a-C:H with 36 at.% H (modeled as C96H54), reaction C=C + HCl → C(Cl)-CH of one molecule with one C=C bond, at one 1.36 Å bond picked as typical, with the attacked C bonded to 3 C, and the double bond's other C to 3 C at angles of 117° and 117° to the bond, before the molecule comes / r²SCAN+rVV10 (remark: the glass is a bond-switching model) / Bader charge on the attacked C atom -0.13 e / q_Bader of the double bond's other C 0.08 e